DFT results

We ran r²SCAN on Ti₃Nb₂Ge₃ in P2₁/m, No. 11 and found that its total magnetic moment per atom is 0.00 μ_B/atom.